Simulation summary

Within rVV10, a P dopant on a Te site (PTe) (site 2 of 4) in TiHfSe2Te2 (P3m1) (1 out of 12) is found to have a density of states within about 0.4 eV of the Fermi level of 0.377 states/eV per atom. RhCaN (P4_2/mmc) was studied in r²SCAN, where its density of states within about 0.4 eV of the Fermi level equals 0.387 states/eV per atom. Within vdW-DF-cx, a Ti dopant on a Hf site (TiHf) in AlTa2HfC2 (P6_3/mmc) (25% Ti doping) is found to have a density of states within about 0.4 eV of the Fermi level of 0.280 states/eV per atom. Neutral interstitial Nb (Nb_i) in InNiNb4C2 (P-6m2) (supercell size: 32 atoms) was studied in OFR2, where its density of states within about 0.4 eV of the Fermi level equals 0.540 states/eV per atom. Hf4Ti2CN5 (P1) was studied in r²SCAN, where its density of states within about 0.4 eV of the Fermi level equals 0.310 states/eV per atom. Within rVV10, SnZrS2Se2 (C2/m) is found to have a density of states within about 0.4 eV of the Fermi level of 0.311 states/eV per atom. Within r²SCAN+D3(BJ)-ATM, Sc substituting for Au in Au3Cu (Pm-3m) (1 in 24) is found to have a density of states within about 0.4 eV of the Fermi level of 0.315 states/eV per atom. A Sb dopant on a Si site (SbSi) (site 5 of 5) in Ru8GeSi7 (P4/mmm) (14.3% Sb doping) was studied in HSE12s, where its density of states within about 0.4 eV of the Fermi level equals 0.169 states/eV per atom.